compound & case & method & remark & result \\
\hline
F-terminated Si(100)-(2×1), one F per dimer atom & etch step F2(g) → F (on a further Si and a further Si) + F (on a further Si), with the surface's Si-Si parted (the first reaction of F2 near the Ge-Si back bond of (*Si)GeF3; once the site has reacted with 2 F2; Ge in place of the reacting Si atom), 1.18 nm² slab cell & transition-state theory on RPBE//r2SCAN+rVV10 & r2SCAN+rVV10 missed its lab check on barriers; another bond may react more easily; the saddle may be that of another motion & log10 of the rate of passing over the activation barrier in s⁻¹ per available site, gas reactant at 1 Torr, 25 °C -3.0; log10 of the rate of passing over the activation barrier in s⁻¹ per available site, gas reactant at 1 Torr, 250 °C -0.3; log10 of the rate of passing over the activation barrier in s⁻¹ per available site, gas reactant at 1 Torr, 600 °C 1.3 \\
amorphous SiO$_{2}$ terminated with free OH groups at 1.4 per nm² & etch step (*O)SiF3 + HF(g) → *OH + SiF4(g) (HF breaking the last Si-O back bond; once the site has reacted with 2 HF), reaction site: Si, initial bonds to F: 1.56, 1.57 and 1.58 Å, to O: 1.59 Å, bond broken: 1.59 Å, cell area: 1.45 nm² & transition-state theory on RPBE//r2SCAN+rVV10 & r2SCAN+rVV10 missed its lab check on barriers; one patch of a glass that a learned potential made; one site of one small amorphous model; the surface is metastable, as it has a lower form & log₁₀[r(1 Torr, 25 °C)/s⁻¹] for reaction from the gas phase (r per free site) -16.0; log₁₀[r(1 Torr, 250 °C)/s⁻¹] for reaction from the gas phase (r per free site) -8.1; log₁₀[r(1 Torr, 600 °C)/s⁻¹] for reaction from the gas phase (r per free site) -3.8 \\